DFT results

With PBEsol, we obtain for Cd substituting for Zn in a sheet of ZnPS3 (1 in 6) an electron affinity χ of 3.70 eV.
With PBEsol, we obtain for Fe6Pd8CoNi (Cmmm) an average bond length from Co to its 12 closest atoms of 2.641 Å.
Measurements on undoped ZnO (wurtzite, P63mc) find a band gap of 3.35 eV (300 K, direct). With HSE06, we obtain for P substituting for Zn in wurtzite ZnO (P63mc) (1 in 24) a calculated widest gap in the density of states around E_F of 1.874 eV and a calculated energy separation between the highest filled and lowest empty states of 0.000 eV.
With HSE06, we obtain for a (10-10)-oriented film of Y2Pt4InAl (around 8 angstroms thick, outermost platinum swapped out for cobalt) a net magnetization of 0.47 μ_B/atom.
With PET-OMat-S (machine-learned potential), we obtain for In5N3As2 (R-3m) a formation enthalpy of 0.28 eV/atom.
Calculations on Pd2TeSe6(11-20) (P-31m) (10.1 Å thick film) with PBEsol (remark: doubtful: the gap is so narrow that the bands may be crossed or inverted) yield a calculated smallest valence-to-conduction band gap at the same k-point of 0.336 eV.
Calculations on CsKSnF6 (C2) with r²SCAN yield an a-axis lattice constant of 6.396 Å, a b-axis lattice constant of 11.08 Å, a lattice parameter c of 5.739 Å, a ρ of 3.305 g/cm^3, a nearest-neighbor distance averaged over all atoms of 2.171 Å and an average bond length from Sn to its 6 closest atoms of 1.986 Å.
Calculations on Pb5S2SeTe2 (Imm2) with r²SCAN (remark: doubtful) yield an average electron effective mass of 0.17 mₑ.